bare Ta(110) surface, surface Ta atom (bonded to 10 Ta, and to 3 O of the adsorbate; 0.3 Å above the adsorbate-free surface's top heavy atom) beside reacted RuO4 (split into ORu (on Ta) and 3 × O (on Ta)), 0.81 nm⁻² coverage
functional: PBEsol ΔSCF on r²SCAN+rVV10 geometries
remark: its lab check passed, but had no case like this; other products may be lower
Ta 4f7/2 core-level binding energy relative to EF (calibrated against one experimental peak): 23.23 eV
Ta 4f7/2 CLS relative to the substrate component: 1.66 eV

bare cubic TaN(100), distorted, surface Ta atom (bonded to 5 N, and to Pt of the adsorbate; 0.5 Å below the adsorbate-free surface's top heavy atom) beside intact adsorbed Pt(MeCp)Me3, coverage 0.65 per nm²
functional: RPBE ΔSCF on r²SCAN+rVV10 geometries
remark: its lab check passed, but had no case like this; the thin slab distorts; the surface is metastable, as it has a lower form; partly dissociated, with a bond stretched by over 18%; the slab is probably too thin, so it may be 0.4 eV off; its calibration, in a metal, may not carry over
Ta 4f7/2 core-level binding energy relative to EF (calibrated against one experimental peak): 23.94 eV